At the r²SCAN level, BaLa<sub>2</sub>Ag<sub>3</sub> (space group No. 123) shows an E<sub>f</sub> of -0.24 eV atom⁻¹.
At the r²SCAN level, La<sub>2</sub>IrPd<sub>3</sub>Al<sub>4</sub> (space group No. 115) shows an E<sub>f</sub> of -0.90 eV atom⁻¹.
According to r²SCAN, RhPd2Pt6 (space group C2/m) has an E<sub>f</sub> of -0.01 eV atom⁻¹.
At the r2SCAN+rVV10 level, C<sub>9</sub>H<sub>15</sub>GdO<sub>12</sub> (space group No. 9) shows an E<sub>f</sub> of -1.04 eV atom⁻¹.
At the r²SCAN level, Cs<sub>2</sub>Pb(CO<sub>3</sub>)<sub>2</sub> (space group No. 166) shows an E<sub>f</sub> of -1.69 eV atom⁻¹.
At the r²SCAN level, Zr4Nb2C3P3 (space group C2/c) shows an E<sub>f</sub> of -1.14 eV atom⁻¹.
At the r²SCAN level, LaGdO2Te (space group I4mm) shows an E<sub>f</sub> of -3.23 eV atom⁻¹.
According to r²SCAN, YRuGe (space group Pnma) has an E<sub>f</sub> of -0.76 eV atom⁻¹.
At the r²SCAN level, Zr4GaP (space group P4/mcc) shows an E<sub>f</sub> of -0.87 eV atom⁻¹.
According to r²SCAN, NaLaZr2O6 (space group Imm2) has an E<sub>f</sub> of -3.45 eV atom⁻¹.
According to r²SCAN, Ba(AsF<sub>3</sub>)(AsF<sub>6</sub>)<sub>2</sub> (space group No. 19) has an E<sub>f</sub> of -2.65 eV atom⁻¹.
According to r²SCAN, dicopper selenide (space group No. 96) has an E<sub>f</sub> of -0.10 eV atom⁻¹. Experiment gives Cu2Se (phase not stated) a formation enthalpy of -59.4 kJ/mol (298 K).
At the r²SCAN level, KBS4O12Cl4 (space group Cc) shows an E<sub>f</sub> of -1.35 eV atom⁻¹.
According to r²SCAN, CaLa<sub>3</sub>Rh (space group No. 221) has an E<sub>f</sub> of -0.30 eV atom⁻¹.
According to r2SCAN+U, ScVF<sub>7</sub> (space group No. 63) has an E<sub>f</sub> of -3.56 eV atom⁻¹.
At the r2SCAN+rVV10 level, PuBr<sub>2</sub> (space group No. 164) shows an E<sub>f</sub> of -1.78 eV atom⁻¹.
At the r2SCAN+U level, Cs<sub>5</sub>PuO<sub>6</sub> (space group No. 12) shows an E<sub>f</sub> of -2.04 eV atom⁻¹.
According to r²SCAN, Ba<sub>2</sub>CaCu<sub>2</sub> (space group No. 127) has an E<sub>f</sub> of 0.04 eV atom⁻¹.
At the r2SCAN+rVV10 level, C<sub>6</sub>H<sub>10</sub>Ag<sub>2</sub>I<sub>2</sub>N<sub>2</sub>S<sub>2</sub> (space group No. 2) shows an E<sub>f</sub> of -0.11 eV atom⁻¹.
At the r2SCAN+rVV10 level, Y<sub>6</sub>SnSe<sub>4</sub> (space group No. 63) shows an E<sub>f</sub> of -1.69 eV atom⁻¹.
At the r²SCAN level, Hf2PtAu (space group P21/m) shows an E<sub>f</sub> of -0.88 eV atom⁻¹.
According to r²SCAN, MnCo<sub>6</sub>In<sub>5</sub> (space group No. 65) has an E<sub>f</sub> of 0.14 eV atom⁻¹.
According to r²SCAN, ScPt<sub>7</sub>Si<sub>2</sub> (space group No. 139) has an E<sub>f</sub> of -0.94 eV atom⁻¹.
At the r2SCAN+rVV10 level, C<sub>18</sub>H<sub>14</sub>Cl<sub>2</sub>CoN<sub>4</sub> (space group No. 7) shows an E<sub>f</sub> of -0.04 eV atom⁻¹.